Crystal, Symmetry, Functional, Remark, Result
film of Ag(111) on CaSnF6(01-12), -, r2SCAN+rVV10, -, closest atomic contact across the interface 2.54 angstrom; interfacial dipole -0.253 eV
amorphous Ba0.6Si0.4O1.02N0.25/4H-SiC stack, -, dielectric-dependent PBE0, a learned potential made the glass, calculated Eg (insulator) 4.36 eV
film of LiI(100) on Ba3P4(110), -, r2SCAN+rVV10, -, interface separation energy 0.532 J/m^2; closest atomic contact across the interface 2.49 angstrom; interfacial dipole 0.513 eV
film of AlF3(01-12) on ScNbO4(010), -, r2SCAN+rVV10, -, interface separation energy 1.13 J/m^2; closest atomic contact across the interface 1.89 angstrom; interfacial dipole 2.69 eV
TlInCl2, P4/mmm, r2SCAN+rVV10, -, G 11 GPa; Young's modulus E 29 GPa
film of hexagonal C(0001) on LaSF(001), -, r2SCAN+rVV10, -, closest atomic contact across the interface 3.57 angstrom; interfacial dipole -0.344 eV
film of MgAu(100) on ZrN(100), -, r2SCAN+rVV10, -, interface separation energy 2.16 J/m^2; closest atomic contact across the interface 2.16 angstrom; Φ(film) − Φ(substrate) 1.35 eV
film of Ni3P(110) on LiF(100), -, r2SCAN+rVV10, -, closest atomic contact across the interface 2.48 angstrom; interfacial dipole 0.877 eV
Ir(110)/SrNiF6(11-20), -, r2SCAN+rVV10 with HSE06 band edges, this method failed a lab check: a barrier's change between two metals on one substrate, n-type Schottky barrier 0.526 eV; p-type Schottky barrier 3.31 eV
Ba2OTe(001)/TlCl(110) junction, -, r2SCAN+rVV10 with HSE06 band edges, -, valence band offset ΔEv (positive if lower in the substrate) 0.973 eV; conduction band offset ΔEc (positive if lower in the substrate) 1.12 eV
film of ZrN(100) on DyNiSb(100), -, r2SCAN+rVV10, this method failed a lab check: work of separation, interface separation energy 2.09 J/m^2
film of In(101) on NiO(100), -, r2SCAN+rVV10, this method failed a lab check: work of separation, interface separation energy 1.05 J/m^2